DFT results

shorted ZrN/Hf0.5Zr0.5O2/ZrN ferroelectric capacitor (Pca21 film, all layers (001)-oriented), 8 cation monolayers, chemically ordered, rocksalt ZrN epitaxially strained to the ferroelectric, atomically sharp interfaces, monodomain, P referenced to the Fm-3m fluorite phase; PBEsol on r2SCAN+rVV10 geometries (remark: the same calculation in HSE06 missed its lab check); φ_Bn at the interface where P points from the electrode into the film 1.06 eV; electron barrier height for polarization directed toward the interface 1.01 eV; hole barrier height for polarization directed away from the interface 2.99 eV; hole barrier height for polarization directed toward the interface 3.03 eV
aqueous conversion of [Pb(C3H2O4)(OH)(H2O)2]⁻ (distorted seesaw, singlet, ligand bound by 1 carboxyl O) to [Pb(C3H2O4)(OH)(H2O)]⁻ (trigonal pyramidal, singlet, ligand bound by 1 carboxyl O), balanced by liquid water; ligand, in any protonation state: malonate; ωB97M-V/SMD//B3LYP-D4 with no outer waters (remark: not checked against measurements); change in standard Gibbs free energy at 25 °C 0.0 kJ mol⁻¹
zinc-blende ZnSe, vacant Zn lattice site, defects of charge -2 at 1 × 10²⁰ cm⁻³, no scattering by free electrons or holes; r2SCAN + T-matrix and Boltzmann transport (remark: this method missed its lab check on dopants that give free carriers; the defect's scattering is probably a little low; a lower structure may have been missed; this charge state may not be the stable one); defect contribution to the mean phonon scattering rate at 0.5 THz 0.17 ns⁻¹; defect contribution to the mean phonon scattering rate at 1 THz 3.5 ns⁻¹; defect contribution to the mean phonon scattering rate at 1.5 THz 22 ns⁻¹; defect contribution to the mean phonon scattering rate at 2 THz 47 ns⁻¹; defect contribution to the mean phonon scattering rate at 3 THz 88 ns⁻¹
nickel monosilicide (NiSi) (space group Pnma), interstitial B (B(i)) diffusion; r2SCAN+rVV10 on rescaled r2SCAN geometries (remark: not checked against measurements; one hop wasn't confirmed by a DFT saddle, so a barrier may be higher); energy barrier to diffusion parallel to the (001) plane uncorrected for zero-point vibrations 1.10 eV; ZPE-corrected (001) in-plane migration barrier (ZPE from r2SCAN) 1.08 eV
reaction 5 Ti(C6H6)2(g) + 3/2 Si3H8(g) → Ti5Si3(s) + 10 C6H6(g) + 3 H2(g) + 3/2 SiH4(g); r2SCAN+rVV10//rev-vdW-DF2 (remark: this method missed its lab check, putting depositions too far uphill); electronic contribution to the reaction energy -6.35 eV; Gibbs reaction energy at 200 °C, all gases at 1 bar each -10.96 eV; Gibbs reaction energy at 300 °C, all gases at 1 bar each -11.90 eV; Gibbs reaction energy at 400 °C, all gases at 1 bar each -12.83 eV
CHCCHCCH(ads) → CHCCHCC(ads) + H(ads) on the Ir(100) surface; RPBE//rev-vdW-DF2 (remark: not checked against measurements); ΔE of reaction with adsorbates at infinite separation 0.32 eV
NH2/H-terminated Si(100)-(2×1) (one of each per dimer, all NH2 on the same side of the dimer row), band of the symmetric N-H stretch of weakly hydrogen-bonded NH2 bonded to Si (one mode per cell) at the reacting site after the step N-H* + SiMe3(NMe2) → N-SiMe3* + HNMe2, cell area 1.2 nm²; r2SCAN+rVV10 (remark: not checked against measurements; the product may have lower forms); integrated IR absorption intensity per cell, polarised along the surface normal 4.5 km/mol
amorphous phase of In-Ga-Zn-O with 1:4:1 cation stoichiometry, O atom (bonded to 2 Ga and 1 Zn at 1.81 to 1.91 Å), pristine, quenched model 4; HSE06 on r2SCAN geometries (remark: such values missed their lab check; a learned potential made the glass); ¹⁷O quadrupole coupling C_Q (eQV_zz/h) 6.24 MHz
amorphous In-Ga-O with In:Ga = 3:1, In atom (bonded to 6 O; 3.07 Å from the defect) at an O vacancy holding two H (charge +2; as one H on metal and a hydroxyl; the missing O was bonded to 3 In and 1 Ga; nearest metals In at 2.1 Å, Ga at 2.2 Å, In at 2.2 Å, In at 2.5 Å and In at 3.4 Å); DFT-r2SCAN (remark: such values missed their lab check, which had only other elements; a learned potential made the glass); ¹¹⁵In quadrupolar coupling constant C_Q -191 MHz; η (EFG) 0.86
α-cristobalite SiO2(101) surface with 4.9 NH2 groups per nm², etch step (*O)SiF3 + HF(g) + H2O(g) → *OH + H2O(g) + SiF4(g) (HF breaking the last Si-O back bond, with H2O as the proton's relay; once the site has reacted with 2 HF), 1.63 nm² surface cell; HSE06-D3(BJ)//r2SCAN+rVV10 (remark: r2SCAN+rVV10 missed its lab check on barriers; a higher saddle may lie on the way; a lower path may exist; the saddle covers only a later part of the step; the saddle covers only part of the step; the surface is metastable, as it has a lower form); transition-state energy relative to the adsorbed products 0.39 eV
wurtzite AlN (space group P63mc), Pd on Al's site, charge -2, spin 1/2, about Cs symmetry, nucleus: Al with 4 N at 1.89 Å, 5.04 Å from the atom with the most spin; r2SCAN on HSE06 geometries; quadrupole coupling constant C_Q(²⁷Al) 0.19 MHz; integrated spin magnetization in the atom's Voronoi volume 0.005 electrons
a bilayer of GaSe-type Ga2SSe (Se-Ga-Ga-S from the bottom) on PtSe2 sliding from AbC AccA to AbC BaaB stacking, sites lettered from the bottom, anions in capitals, strained to a common lattice; r2SCAN+rVV10 (remark: not checked against measurements); lattice parameter 3.675 Å; biaxial strain in the PtSe2 layer -0.32 %; biaxial strain of the GaSe-type Ga2SSe (Se-Ga-Ga-S from the bottom) layer 0.31 %; magnitude of the electrostatic potential step across a lone GaSe-type Ga2SSe layer on this lattice 0.214 V; change in the electrostatic potential jump, upper minus lower vacuum -95.7 mV; switchable out-of-plane polarization P_2D (half the absolute change in dipole per area) 0.424 pC/m
amorphous Al2O3 on amorphous InGaZn4O7, O atom (bonded to 2 Al at 1.79 to 1.80 Å and 1 Zn at 1.92 Å; bonded to the added Zn; 2.4 Å into the amorphous Al2O3 from the interface) at Zn on Al's site (charge -1; 2.1 Å into the amorphous Al2O3 from the interface) in a stack; r2SCAN ΔSCF on HSE06 geometries (remark: atoms' shifts narrowly missed their lab check; one small model of the interface); O 1s BE shift vs. the same atom without the defect -1.00 eV
hexagonal boron nitride, O(N)–C(B) pair, at the measured lattice, charge 0, Cs symmetry, atom: the defect's O, with 2 B as neighbours; DFT-r2SCAN; largest principal self-force constant with all other atoms frozen 46.9 eV/Å²; middle eigenvalue of the on-site force-constant matrix with all other atoms held fixed 24.7 eV/Å²; self-force constant along the softest principal axis with the rest of the lattice frozen 7.76 eV/Å²
subsurface interstitial N beneath the Mo/Si-terminated tetragonal MoSi2(110) surface, nitrogen overlayer of 5.6 atoms/nm² (3 per cell), most loosely bound atom at its most stable interstitial site 2.15–4.3 Å deep, others left adsorbed; rev-vdW-DF2; frozen-host frequency of the lowest-lying of the three vibrational modes of the nitrogen atom 448 cm⁻¹; second lowest of the three N normal-mode frequencies in a rigid host 572 cm⁻¹; highest of the three vibrational frequencies of N (host atoms fixed) 720 cm⁻¹
Co2PdTa4Se12 (space group C2/m), r2SCAN structure, axes b < a < c; LAK (remark: without dispersion, so weakly bound layers or chains may lie too far apart; its Fermi surface is small, so slight doping could change this greatly); resistivity × mean free path (constant MFP, based on direction-averaged conductivity) 177 ×10⁻¹⁶ Ω m²
vapor-phase conversion of Ti(CH3)Cl3 and AlCl3 into TiCl4 and Al(CH3)Cl2 by exchange of ligands; PW6B95-D3(BJ)//ωB97X-D3(BJ) (remark: not checked against measurements); ΔH_rxn at 298 K -19.1 kJ mol⁻¹
niobium arsenide (NbAs) (space group I41md), substrate-free layer, 0.69 nm thick, parallel to the (100) plane, 4-atomic-layer slab, ordered Cl adsorption on the top side at a coverage of 2.4 × 10¹⁴ atoms/cm²; PBEsol on rescaled r2SCAN geometries (remark: not checked against measurements); surface binding energy per adsorbed Cl atom with respect to ½ Cl2 (negative if favourable, not ZPE-corrected) -3.85 eV
pristine β-Ga2O3(010), etch step CHF3(g) → CF2 (near the surface, with no covalent bond to it) + F (on 2 Ga) + H (on 1 O) (CHF3 breaking its C-F bond), 1.37 nm² surface cell; transition-state theory on HSE06-D3(BJ)//r2SCAN+rVV10 (remark: not checked against measurements; other bonds change too; the surface is metastable, as it has a lower form); log₁₀ of the barrier-crossing rate (s⁻¹ per free site) from the gas phase at 25 °C and 1 Torr -3.0; log₁₀ of the barrier-crossing rate (s⁻¹ per free site) from the gas phase at 250 °C and 1 Torr -1.0; log₁₀ of the barrier-crossing rate (s⁻¹ per free site) from the gas phase at 600 °C and 1 Torr 0.3; log10 of the elementary-step rate constant in s⁻¹ from the adsorbed state at T = 25 °C -0.4; log10 of the elementary-step rate constant in s⁻¹ from the adsorbed state at T = 250 °C 5.2; log10 of the elementary-step rate constant in s⁻¹ from the adsorbed state at T = 600 °C 8.2
third transition state in the aqueous cleavage of the Ge-O bond of Ge(OH)3-OGe(OH)3 (a cluster model of GeO2) by acid hydrolysis with H3O⁺, 1 further explicit water, etchant at 1 mol/L, associative path; at this point: Ge-O breaks and H transfer; B3LYP-D4/C-PCM; germanium–oxygen separation along the bond to the leaving group 2.812 Å; imaginary frequency (absolute value) 49 cm⁻¹
wurtzite gallium nitride, F(i)–V(Ga) pair, total magnetic moment 0 μB for q = -2 and 1 μB for q = -3; HISS (remark: a lower electronic state was found; one charge is never the lowest (negative U); one vibration describes it poorly; such barriers missed their lab check, and real ones can be far lower); classical barrier for electron capture at charge state -2 (configuration-coordinate diagram) 0.92 eV; classical barrier for hole capture at charge state -3 (configuration-coordinate diagram) 0.04 eV
4H-SiC(0001) surface with each topmost Si atom terminated by one H, gain peak (mostly the antisymmetric deformation of CH3 bonded to N; the lower in wavenumber of 2 such) in the infrared difference spectrum (after less before, reacting groups only, field normal to the surface, 20 cm-1 line width) of the step Si-H* + Hf(NMe2)4 → Si-Hf(NMe2)3* + HNMe2, cell area 1.0 nm²; r2SCAN+rVV10 (remark: the product may have lower forms); harm. freq. 1466 cm⁻¹
WC (space group P-6m2), WC-type structure, in shear on (10-11) along [-12-10], other stresses relaxed; DFT-r2SCAN; min. W-C distance at max. stress (neighbors defined at zero strain) 2.1 Å; length of the longest original W–C bond at the stress maximum 2.51 Å
ordered In0.5Al0.5P (space group P-4m2), Ru(In) center; DFT-HSE06 (remark: less sure for a partly filled d or f shell; a charge may not be stable); (−/2−) thermodynamic transition level above the valence band edge 2.04 eV; (−/2−) thermodynamic transition level below the conduction band edge 0.23 eV